First-principles data

In the lab, unstrained MgSe (rock salt, Fm-3m) shows a refractive index of 2.44 (at 589 nm). zinc-blende magnesium selenide (space group F$\bar{4}$3m, cubic) (-3% biaxial strain in the (001) plane) was studied in r²SCAN, where its strong-absorption onset (α = 10 μm⁻¹) equals 4.609 eV, its reflectance (589 nm) equals 14.20 %, its real part of the complex refractive index at 589 nm equals 2.210, its optical constant k at λ = 589 nm equals 0.000, its real part of the complex refractive index at 193 nm equals 2.055 and its optical constant k at λ = 193 nm equals 1.907. Within PET-OMat-S (machine-learned potential), K2SeCl4I2 (space group I4/mmm) (remark: without LO-TO splitting) is found to have a highest-frequency Γ mode without LO–TO splitting of 255 cm-1. Within r2SCAN+rVV10, ordered Mg$_{1.5}$Cd$_{0.5}$SnSe$_{3}$ (space group P4mm, tetragonal) is found to have an electronic density of states near the Fermi level (within about 0.4 eV) of 0.076 states/eV per atom. Pb$_{3}$Ag$_{7}$ (space group C2/m, monoclinic) (at 7.5 GPa) was studied in r²SCAN, where its length of lattice vector a equals 15.41 Å, its b lattice parameter equals 4.198 Å, its cell length c equals 6.060 Å, its volumetric mass density equals 11.96 g/cc, its avg. NN distance r$_{NN}$ equals 2.928 Å and its smallest first-neighbour distance of silver equals 2.922 Å.